DFT results

bare TiN(100), W atom (in Cl4W; bonded to 4 Cl, and to N of the surface) of the adsorbed product of the step WCl5 → WCl4* + Cl*, coverage 0.86 per nm² by r²SCAN+rVV10 (remark: may be in another magnetic state; the product may have lower forms) => shortest W-Cl bond distance 2.39 angstrom, maximum bond distance r_max(W–Cl) 2.42 angstrom, length of the W-N bond to the substrate 1.98 angstrom, Δz above the uppermost heavy atom of the adsorbate-free surface 2.0 angstrom